Computed values

HfSiO4 (I41/amd), P on Si's site next to a vacancy of O, charge 0, spin 1/2, about Cs symmetry, nucleus: Si with 4 O at 1.63 Å, 7.21 Å from the atom with the most spin by HSE06 (remark: this charge is never the stable one) → site spin magnetisation (Voronoi-cell integration) 0.003 electrons, atomic s spin population ρs (PAW sphere) 0.001 electrons, PAW-sphere p spin population of the atom 0.001 electrons